Calculated properties

Calculations on an unsupported 1.78-nm-thick nanosheet with (110) faces, made of Mo (space group Im-3m) (8 layers of atoms, upper face decorated with ordered fluorine adatoms (7.1 nm⁻²), J ∥ [1-1-1], T = 300 K) with DFT-r2SCAN (remark: not checked against measurements) yield a conductance per unit width in the ballistic limit of 24.0 G₀/nm, a ballistic conductance per unit cross-sectional area of 1.04 ×10¹⁵ S/m², a (G$_{bal}$/A)/(G$_{bal}$/A)_bulk of 0.865, a conductivity normalised by its bulk value at the same constant τ of 0.629 and a ballistic conductance normalized to the clean-film value in the same crystallographic direction of 0.802.
Calculations on a free-standing 1.9 nm thick (110) film of RuAl (space group Pm-3m) (9 atomic layers, with 7.9 O atoms/nm² adsorbed in an ordered layer on the top face, 300 K, current along [1-10]) with PBEsol on rescaled r²SCAN geometries (remark: not checked against measurements; functionals differ widely on its moments) yield a conductance per unit width in the ballistic limit of 19.8 G₀/nm, a ballistic conductance per unit cross-sectional area of 0.811 ×10¹⁵ S/m², a (G$_{bal}$/A)/(G$_{bal}$/A)_bulk of 0.592, a conductivity normalised by its bulk value at the same constant τ of 0.454 and a ballistic conductance normalized to the clean-film value in the same crystallographic direction of 0.865.
Calculations on a free-standing 1.78 nm thick (111) film of Ir (space group Fm-3m) (8 atomic layers, with 7.8 H atoms/nm² adsorbed in an ordered layer on the top face, 300 K, current along [1-21]) with DFT-r2SCAN (remark: not checked against measurements) yield a G$_{ball}$/W (ΔE$_F$ = -0.2 eV) of 34.9 G₀/nm, a G$_{ball}$/W (ΔE$_F$ = -0.1 eV) of 34.4 G₀/nm, a G$_{ball}$/W (ΔE$_F$ = +0.1 eV) of 32.6 G₀/nm and a G$_{ball}$/W (ΔE$_F$ = +0.2 eV) of 34.6 G₀/nm.
Calculations on an unsupported 0.66-nm-thick nanosheet with (111) faces, made of Rh (space group Fm-3m) (3 layers of atoms, upper face decorated with ordered chlorine adatoms (8 nm⁻²), J ∥ [10-1], T = 300 K) with PBEsol on rescaled r²SCAN geometries (remark: not checked against measurements; the adsorbed atoms are so close that they probably repel and overlap) yield a G$_{ball}$/W (ΔE$_F$ = -0.2 eV) of 14.4 G₀/nm, a G$_{ball}$/W (ΔE$_F$ = -0.1 eV) of 14.5 G₀/nm, a G$_{ball}$/W (ΔE$_F$ = +0.1 eV) of 13.1 G₀/nm and a G$_{ball}$/W (ΔE$_F$ = +0.2 eV) of 13.4 G₀/nm.
With RPBE on rescaled r²SCAN geometries, we obtain for a free-standing 0.51 nm thick (111) film of CoSi2 (space group Fm-3m) (5 atomic layers, both faces Si-terminated and cut 1.53 Å above the next Si layer, 300 K, current along [1-21]) (remark: not checked against measurements) a G$_{ball}$/W (ΔE$_F$ = -0.2 eV) of 6.17 G₀/nm, a G$_{ball}$/W (ΔE$_F$ = -0.1 eV) of 5.89 G₀/nm, a G$_{ball}$/W (ΔE$_F$ = +0.1 eV) of 5.59 G₀/nm and a G$_{ball}$/W (ΔE$_F$ = +0.2 eV) of 5.53 G₀/nm.
Calculations on an unsupported 0.84-nm-thick nanosheet with (10-10) faces, made of MoP (space group P-6m2) (asymmetric slab of 6 atomic layers, ordered F adlayer of 9.7 atoms/nm² on the P-terminated top surface, T = 300 K, transport along [0001]) with RPBE on rescaled r²SCAN geometries (remark: not checked against measurements) yield a conductance per unit width in the ballistic limit of 8.16 G₀/nm, a ballistic conductance per unit cross-sectional area of 0.747 ×10¹⁵ S/m², a (G$_{bal}$/A)/(G$_{bal}$/A)_bulk of 1.01, a conductivity normalised by its bulk value at the same constant τ of 0.552 and a ballistic conductance normalized to the clean-film value in the same crystallographic direction of 0.988.
With DFT-r2SCAN, we obtain for an unsupported 1.86-nm-thick nanosheet with (111) faces, made of Cu (space group Fm-3m) (9 layers of atoms, upper face decorated with ordered nitrogen adatoms (9 nm⁻²), J ∥ [10-1], T = 300 K) (remark: not checked against measurements; the adsorbed layer is unstable against desorbing as molecules) a conductance per unit width in the ballistic limit of 18.9 G₀/nm, a ballistic conductance per unit cross-sectional area of 0.787 ×10¹⁵ S/m², a (G$_{bal}$/A)/(G$_{bal}$/A)_bulk of 0.670, a conductivity normalised by its bulk value at the same constant τ of 0.477 and a ballistic conductance normalized to the clean-film value in the same crystallographic direction of 0.664.